DFT results

compound	space group	functional	Re εr at 633 nm wavelength	ε2 at 633 nm
BaIn3	P63/mmc	r²SCAN	-8.2	14
ZrVRu intermetallic	Imma	r²SCAN	2.1	36
Ca₃IrC₄ (calcium iridium carbide)	C2/m	r²SCAN	8.6	6.4
Sc2Ni2Zn	C2/c	r²SCAN	-2.5	18
Ca₃Ga₈ intermetallic	Immm	r²SCAN	4.6	28
Ba₄Pt₃Au intermetallic	Pmm2	r²SCAN	8.2	13
Sc₅MgSb₆ (scandium magnesium antimonide)	C2/m	r²SCAN+rVV10	7.6	14
FeNi6Ag	P4/mmm	r²SCAN	-16	24
Ca₂PdZn₄Si₃ (calcium palladium zinc silicide)	P4̄m2	r²SCAN	9.4	17
TiIrPdZn	I-4m2	r²SCAN	8.3	26
VRe intermetallic	Pm3̄m	r²SCAN	6.9	24
Mg₈RhIr₂ intermetallic	Immm	r²SCAN	-6.4	20